Simulation summary

formula; space group; system; functional; remark; result
Zn3Cu; I4/mmm; at the lattice parameters of Au3Cu; PBEsol; -; "D(E) averaged from about 0.2 eV below to about 0.2 eV above EF 0.345 states/eV per atom; ⟨vF⟩ 10.45 10⁵ m/s"
BaNiGa; P-6m2; -; r2SCAN; -; "D(E) averaged from about 0.2 eV below to about 0.2 eV above EF 0.988 states/eV per atom; ⟨vF⟩ 3.395 10⁵ m/s; direction-averaged Drude plasma frequency 4.125 eV; in-plane Drude plasma frequency 4.666 eV; Drude plasma energy ħω_p along the c axis 2.736 eV; ρ0λ averaged over transport directions 12.05 10⁻¹⁶ Ω m²"
HfSeTe; P3m1; +2% isotropic strain within the (0001) plane; LDA (VWN); -; D(E) averaged from about 0.2 eV below to about 0.2 eV above EF 0.136 states/eV per atom
HgSbP; Cm; +1.6% uniaxial strain along [010], other dimensions held; HSE12s; -; D(E) averaged from about 0.2 eV below to about 0.2 eV above EF 0.063 states/eV per atom
Ta3Mo; Immm; at the lattice parameters of Zr3Mo; HSE03; -; "D(E) averaged from about 0.2 eV below to about 0.2 eV above EF 0.901 states/eV per atom; ⟨vF⟩ 4.133 10⁵ m/s"
V4IrAu; P4/mmm; -; TM; doubtful: the cell isn't fully relaxed; D(E) averaged from about 0.2 eV below to about 0.2 eV above EF 1.519 states/eV per atom
Sc4AsS4; I4/m; -; optB86b-vdW; -; D(E) averaged from about 0.2 eV below to about 0.2 eV above EF 0.277 states/eV per atom
PbGeTe4; I422; +1% biaxial strain in the (001) plane, other dimensions held; PBEsol; -; D(E) averaged from about 0.2 eV below to about 0.2 eV above EF 0.213 states/eV per atom
ZrAu2Ga; I4/mmm; -; r²SCAN+SOC; -; "D(E) averaged from about 0.2 eV below to about 0.2 eV above EF 0.437 states/eV per atom; ⟨vF⟩ 6.094 10⁵ m/s"
HfZr2MoN4; Pmmm; -; rSCAN; -; D(E) averaged from about 0.2 eV below to about 0.2 eV above EF 0.347 states/eV per atom
IrPdCuAl; F-43m; +1% [110] uniaxial strain, lateral dimensions fixed; r2SCAN; -; "D(E) averaged from about 0.2 eV below to about 0.2 eV above EF 0.359 states/eV per atom; ⟨vF⟩ 5.695 10⁵ m/s; strain energy 1.422 meV atom⁻¹; axial stress under uniaxial loading (tensile positive) 3.350 GPa"
Pd2InAl; P4/mmm; -; PBEsol; -; "D(E) averaged from about 0.2 eV below to about 0.2 eV above EF 0.327 states/eV per atom; Hill-averaged shear modulus GH 45.90 GPa; polycrystalline Young's modulus (Hill) 124.8 GPa; c11 189.5 GPa; c12 132.5 GPa; c13 125.3 GPa"